MgAg2GeS4 (space group I-4) / PET-OMat-S (machine-learned potential) / E_f -0.5 eV/atom
PdSc3Ge3 (space group C2/m) / HSE06 (remark: doubtful: it includes the strain energy of another functional's geometry) / E_f -1.0 eV/atom
Pt3TiNi2Al9 (space group R3) / SevenNet-l3i5 (machine-learned potential) / E_f -0.7 eV/atom
Zr3Nb2MoN6 (space group P-6m2) / rev-vdW-DF2 (remark: doubtful: it includes the strain energy of another functional's geometry) / E_f -1.5 eV/atom
CoSr3C3N3 (space group P63/m) / SevenNet-l3i5 (machine-learned potential) / E_f -0.7 eV/atom
AlZnDy (space group P-62m) / PBEsol / E_f -0.4 eV/atom
Zr8N3O2 (space group C2/m) / r2SCAN+D3(BJ)-ATM / E_f -1.8 eV/atom
KPO2F2 (space group Pnma) / PBEsol+D3(BJ) (remark: doubtful: it includes the strain energy of another functional's geometry) / E_f -2.6 eV/atom
Sn2Ag4La3Ge2 (space group C2/m) / r2SCAN+SOC (remark: doubtful: it includes the strain energy of another functional's geometry) / E_f -0.7 eV/atom
GaAu4Hf (space group Cmmm) / SevenNet-l3i5 (machine-learned potential) / E_f -0.3 eV/atom
BiSnAu2 (space group Pmmn) / BLYP (remark: doubtful: it includes the strain energy of another functional's geometry) / E_f 0.0 eV/atom
Ga3CrTi4 (space group I4/mmm) / AM05 (remark: doubtful: it includes the strain energy of another functional's geometry) / E_f -0.4 eV/atom